DFT results

compound & space group & method & result \\
\hline
NpHCl5 & C2/c & r2SCAN+rVV10 & hole mass (at 13° from the normal to the ab plane) 2.5 m_e; hole mass (at 13° from a) 4.1 m_e \\
LiMnPaSe4 & Imma & r2SCAN+rVV10 & hole mass (along a) 0.56 m_e; hole mass (along b) 2.5 m_e; hole mass (along c) 13 m_e \\
CsK2LaV2O8 & P21/m & r²SCAN & hole mass (along b) 7.8 m_e; hole mass (at 4° from a) 10 m_e; hole mass (at 4° from the normal to the ab plane) 27 m_e \\
Rb2MnTeO6 & P-31c, #163 & r2SCAN+U & hole mass (in the ab plane) 7.7 m_e; hole mass (along c) 38 m_e \\
C5NCl5 & Pc, #7 & r2SCAN+rVV10 & hole mass (at 18° from the normal to the ab plane) 3.7 m_e; hole mass (at 18° from a) 13 m_e; hole mass (along b) 13 m_e \\
Na2TlCl3 & Pmc2_1, #26 & r2SCAN+rVV10 & hole mass (along c) 1.4 m_e; hole mass (along a) 1.7 m_e; hole mass (along b) 2.5 m_e \\
TiV2O6 & Cm, #8 & r2SCAN+U & hole mass (along b) 6.7 m_e; hole mass (at 2° from c) 45 m_e \\
Rb3BaZn2F9 & P-3m1, #164 & r²SCAN & hole mass (in the ab plane) 2.0 m_e; hole mass (along c) 1.7 m_e \\